Computed values

MeOH adsorbed on amorphous Si2N2O with 1.7 NH2, 3.4 OH and 3.4 NH per nm² (molecular adsorption, coverage 0.85 nm⁻²) was studied in r2SCAN+rVV10 (remark: one small patch, and a learned potential made the glass; the surface is metastable, as it has a lower form), where its shortest O-H···O hydrogen bond length, from surface H to acceptor O equals 1.70 Å, its largest O-H bond length change upon adsorption equals 0.032 Å, its largest C-O bond length change upon adsorption equals 0.011 Å and its largest C-H bond length change upon adsorption equals -0.007 Å.
Within r2SCAN+rVV10, tricarbonyl(1,3-cyclohexadiene)ruthenium adsorbed on α-cristobalite SiO2(101) with 4.9 single silanols per nm² (molecular adsorption, coverage 0.61 nm⁻²) is found to have a shortest O-H···O hydrogen bond length, from surface H to acceptor O of 2.09 Å and a largest Ru-C bond length change upon adsorption of 0.019 Å.
iPrOH adsorbed on TiN(111), with a full layer of O in the places of the next N, and H on one O in three (molecular adsorption, coverage 1.08 nm⁻²) was studied in r2SCAN+rVV10 (remark: an idealized termination), where its shortest O-H···O hydrogen bond length, from surface H to acceptor O equals 1.63 Å, its largest O-H bond length change upon adsorption equals 0.015 Å and its largest C-O bond length change upon adsorption equals 0.011 Å.
CO2 on am-HfO2 with a surface OH concentration of 6.7×10¹⁴ cm⁻² (molecular adsorption, coverage 0.84 nm⁻²) was studied in r2SCAN+rVV10 (remark: one small patch, and a learned potential made the glass; at best metastable, as a reacted form is lower in r2SCAN+rVV10), where its shortest O-H···O hydrogen bond length, from surface H to acceptor O equals 2.18 Å and its largest C-O bond length change upon adsorption equals 0.004 Å.
Within r2SCAN+rVV10, H2O adsorption on AlN(0001) covered by NH2 on 0.75 and NH3 on 0.25 of the top Al atoms (molecular adsorption, coverage 1.00 nm⁻²) (remark: the slab has an unscreened polarization field) is found to have a shortest H···N hydrogen-bond distance (adsorbate O-H donor) of 1.91 Å and a largest O-H bond length change upon adsorption of 0.022 Å.
MeSO3H adsorbed on Si(100)-(2×1), with one OH and one H on each dimer, and every OH on the same side of the row (molecular adsorption, coverage 0.85 nm⁻²) was studied in r2SCAN+rVV10 (remark: at best metastable, as a reacted form is lower in r2SCAN+rVV10), where its shortest H-bond donated by the adsorbate (O–H···O, H···acceptor distance) equals 1.45 Å, its largest O-H bond length change upon adsorption equals 0.078 Å and its largest S-O bond length change upon adsorption equals -0.063 Å.
Within r2SCAN+rVV10, acetylacetone (enol) adsorbed on hydroxylated wurtzite ZnO(10-10), with 3.0 terminal OH, 3.0 bridging OH and 3.0 H2O per nm² (molecular adsorption, coverage 0.75 nm⁻²) (remark: at best metastable, as a reacted form is lower in r2SCAN+rVV10) is found to have a shortest O-H···O hydrogen bond length, from surface H to acceptor O of 1.92 Å and a largest O-H bond length change upon adsorption of -0.013 Å.
MeSO3H adsorbed on bare α-MoO3(010) (molecular adsorption, coverage 0.77 nm⁻²) was studied in r2SCAN+rVV10, where its shortest H-bond donated by the adsorbate (O–H···O, H···acceptor distance) equals 1.86 Å, its largest S-O bond length change upon adsorption equals -0.021 Å and its largest O-H bond length change upon adsorption equals 0.011 Å.
Within r2SCAN+rVV10, N2H4 on 4H-polytype SiC(0001) whose top Si atoms each carry one OH (molecular adsorption, coverage 1.02 nm⁻²) (remark: an idealized termination) is found to have a shortest O-H···N hydrogen bond length, from surface H to acceptor N of 1.54 Å, a largest N-H bond length change upon adsorption of 0.005 Å and a largest N-N bond length change, adsorbed minus free molecule of 0.001 Å.
GeBr4/hydroxylated α-Al2O3(0001), bridging OH density 15.3 nm⁻² (molecular adsorption, coverage 0.73 nm⁻²) was studied in r2SCAN+rVV10, where its shortest O-H···Br hydrogen bond length, from surface H to acceptor Br equals 2.64 Å and its largest Br-Ge bond length change upon adsorption equals 0.010 Å.
O3/β-Si3N4(0001) with 6.0 NH2 and 6.0 NH per nm² (molecular adsorption, coverage 0.67 nm⁻²) was studied in r2SCAN+rVV10 (remark: the gap nearly closes, so it's sensitive to the cell and method; at best metastable, as a reacted form is lower in r2SCAN+rVV10), where its shortest N-H···O hydrogen bond length, from surface H to acceptor O equals 2.08 Å and its largest O-O bond length change, adsorbed minus free molecule equals 0.047 Å.
HBr adsorbed on Si0.5Ge0.5(100) with OH on the Si and H on the Ge of each dimer, on alternate sides of the row (molecular adsorption, coverage 0.82 nm⁻²) was studied in r2SCAN+rVV10 (remark: one random arrangement of the alloy), where its shortest H···O hydrogen-bond distance (adsorbate Br-H donor) equals 1.63 Å and its largest Br-H bond length change upon adsorption equals 0.059 Å.